DFT results

SiO₂(101) (α-cristobalite, OSiMe3: 2.4 nm⁻², OH: 2.4 nm⁻²), C atom (in a molecule with no bond to the surface; bonded to 3 H and C; 2.2 Å above the adsorbate-free surface's top heavy atom) of intact adsorbed Hf(MeCp)2Me(OMe), at a coverage of 0.61/nm² | HSE06 ΔSCF on r²SCAN+rVV10 geometries (remark: not checked against measurements; one of several forms of this termination) | core-level C 1s binding-energy shift (relative to C bonded to 3 H and C in gaseous Hf(MeCp)2Me(OMe)) -0.75 eV
hydroxyl-covered monoclinic HfO₂(001) with a bridging OH density of 7.6 × 10¹⁴ cm⁻², C atom (bonded to O and 2 C, and to O of the surface) of intact adsorbed hexafluoroacetylacetone (enol), at a coverage of 0.95/nm² | r²SCAN ΔSCF on r²SCAN+rVV10 geometries (remark: not checked against measurements; at best metastable, as a reacted form is lower) | relative C 1s binding energy (zero at C bonded to O and 2 C in Hhfac vapour, 1.23, 1.43 and 1.54 Å from the neighbouring heavy atoms) -0.36 eV | initial-state part of the C 1s shift (relative to C bonded to O and 2 C in gaseous Hhfac, 1.23, 1.43 and 1.54 Å from its heavy neighbours) 0.80 eV | final-state (screening) part of the C 1s shift (relative to C bonded to O and 2 C in gaseous Hhfac, 1.23, 1.43 and 1.54 Å from its heavy neighbours) -1.16 eV
Si(100)-2×1 surface saturated with H–Si–Si–NH₂ dimers, all oriented the same way within a row, C atom (in C5H2F6O2; bonded to 2 C and O) of reacted hexafluoroacetylacetone (enol) (inserted into a surface Si-Si bond), at a coverage of 0.85/nm² | PBEsol ΔSCF on r²SCAN+rVV10 geometries (remark: not checked against measurements; other products may be lower; less sure, as electrons probably drifted into a level that the hole pulls down) | relative C 1s binding energy (zero at C bonded to O and 2 C in Hhfac vapour, 1.31, 1.36 and 1.52 Å from the neighbouring heavy atoms) -3.21 eV
bare anatase TiO2(101), C atom (bonded to H and 2 C, and to Ti of the surface; one of 2 alike) of intact adsorbed MgCp2, coverage 0.86 per nm² | PBEsol ΔSCF on r²SCAN+rVV10 geometries (remark: not checked against measurements; partly dissociated, with a bond stretched by over 18%) | ΔBE(C 1s) vs. C bonded to H, 2 C and Mg in MgCp2(g) -1.34 eV
uncovered (111) face of iridium, C atom (in C6H14NSi; bonded to 3 H and C; one of 4 alike) of reacted SiH3(NiPr2) (split into C6H14NSi (on Ir) and 3 × H (on Ir)), at a coverage of 0.98/nm² | PBEsol ΔSCF on r²SCAN+rVV10 geometries (remark: not checked against measurements; other products may be lower; the hole is probably overscreened in this small cell; a charge-transfer final state, so the main line may lie higher) | vacuum-referenced C 1s binding-energy shift (work function of the adsorbate-free surface added) vs. gas-phase SiH₃(NiPr₂) (C bonded to 3 H and C) -0.02 eV
bare 4H-SiC(11-20), C atom (in C2H3O2; bonded to 3 H and C) of reacted acetic acid (split into C2H3O2 (on C and Si) and H (on C)), coverage 0.93 per nm² | r²SCAN ΔSCF on r²SCAN+rVV10 geometries (remark: not checked against measurements; other products may be lower) | C 1s binding energy minus that of C bonded to 3 H and C in gaseous AcOH -1.80 eV | C 1s chemical shift in the initial-state approximation, referenced to carbon bonded to 3 H and one C in the free AcOH molecule -0.03 eV | C 1s BE shift due to final-state effects (ref. C bound to 3 H and C in AcOH vapour) -1.77 eV
bare amorphous Al2O3, C atom (bonded to 3 H and Al, and to Al of the surface) of intact adsorbed AlMe3, coverage 0.90 per nm² | PBEsol ΔSCF on r²SCAN+rVV10 geometries (remark: not checked against measurements; one small patch, and a learned potential made the glass; at best metastable, as a reacted form is lower) | ΔE_B(C 1s) relative to gaseous Me3Al (reference C bound to 3 H and Al) 0.42 eV
amorphous InGaZnO₄ with 6.9 OH groups/nm², C atom (in C8H19N2OW; bonded to 3 H and C; one of 6 alike) of the adsorbed product of the step O-W(NtBu)2(NMe2)* + H2O → O-W(NtBu)2(OH)* + HNMe2 (earlier: W(NtBu)2(NMe2)2 binds at O-H and loses NMe2 as HNMe2), at a coverage of 0.86/nm² | HSE06 ΔSCF on r²SCAN+rVV10 geometries (remark: not checked against measurements; one small patch, and a learned potential made the glass; the surface is metastable, as it has a lower form; the product may have lower forms) | core-level C 1s binding-energy shift (relative to C bonded to 3 H and C in gaseous W(NtBu)2(NMe2)2) -0.28 eV
bare Cu(111), C atom (bonded to 4 Cl) of intact adsorbed CCl4, coverage 1.14 per nm² | RPBE ΔSCF on r²SCAN+rVV10 geometries (remark: not checked against measurements; at best metastable, as a reacted form is lower) | E_B(C 1s) + Φ(adsorbate-free surface) − E_B(C 1s of C bonded to 4 Cl in gas-phase CCl₄) -3.47 eV
β-Si₃N₄ (10-10) facet functionalized with NH₂ at 4.5/nm² and NH at 4.5/nm², C atom (bonded to 3 H and Al; C-Al 1.96 Å) of intact adsorbed AlMe2Cl, at a coverage of 0.76/nm² | PBEsol ΔSCF on r²SCAN+rVV10 geometries (remark: not checked against measurements) | C 1s CLS (reference: C bonded to 3 H and Al in AlMe2Cl gas) -2.23 eV
uncovered (0001) face of cobalt, C atom (bonded to 2 H and 2 C; one of 2 alike) of intact adsorbed (benzene)(1,3-cyclohexadiene)ruthenium, at a coverage of 1.19/nm² | PBEsol ΔSCF on r²SCAN+rVV10 geometries (remark: not checked against measurements; partly dissociated, with a bond stretched by over 18%; the hole is probably overscreened in this small cell; a charge-transfer final state, so the main line may lie higher) | core-level C 1s binding-energy shift (relative to C bonded to 2 H and 2 C in gaseous Ru(C6H6)(chd), after adding the adsorbate-free surface's work function) 0.10 eV
bare Mo(110), C atom (bonded to 2 H, C and Si) of intact adsorbed Si(nPr)(OMe)3, coverage 0.65 per nm² | PBEsol ΔSCF on r²SCAN+rVV10 geometries (remark: not checked against measurements; at best metastable, as a reacted form is lower; the hole is probably overscreened in this small cell; a charge-transfer final state, so the main line may lie higher) | core-level C 1s binding-energy shift (relative to C bonded to 2 H, C and Si in gaseous Si(nPr)(OMe)3, after adding the adsorbate-free surface's work function) 0.77 eV
SiO2 on 4H-SiC(11-20), C atom (bonded to 1 C at 1.53 Å and 3 Si at 1.94 to 1.99 Å; 1.7 Å from the defect's centre; 5.4 Å into the 4H-SiC from the interface) at a Si vacancy (charge +2; 5.3 Å into the 4H-SiC from the interface) in a stack | r²SCAN ΔSCF on HSE06 geometries (remark: atoms' shifts narrowly missed their lab check; one small model of the interface; atoms move off their sites) | C 1s BE shift vs. the same atom without the defect 1.73 eV
bare Ge(100) in the p(2×2) buckled-dimer reconstruction, C atom (bonded to H, O and 2 C) of intact adsorbed AlMe2(OiPr), at a coverage of 0.78/nm² | PBEsol ΔSCF on r²SCAN+rVV10 geometries (remark: not checked against measurements) | C 1s CLS (zero at C attached to H, O and 2 C in gas-phase Me2AlOiPr) -0.74 eV
bare NiSi(010), in the setting Pnma, whose b is the shortest axis, C atom (bonded to H, 2 C and Co, and to Ni of the surface) of intact adsorbed CoCp2, coverage 0.89 per nm² | PBEsol ΔSCF on r²SCAN+rVV10 geometries (remark: not checked against measurements; the thin slab distorts; the surface is metastable, as it has a lower form; partly dissociated, with a bond stretched by over 18%; a bond of the surface opens) | E_B(C 1s) + Φ(adsorbate-free surface) − E_B(C 1s of C bonded to 4 H in gas-phase CH₄) -1.36 eV
bare Pd(111), C atom (bonded to O and Mo, and to Pd of the surface; one of 2 alike) of intact adsorbed Mo(CO)6, coverage 0.95 per nm² | RPBE ΔSCF on r²SCAN+rVV10 geometries (remark: not checked against measurements; at best metastable, as a reacted form is lower) | C 1s core-level shift (work function of the adsorbate-free surface added) with respect to C bound to O and Mo in gaseous molybdenum hexacarbonyl -2.38 eV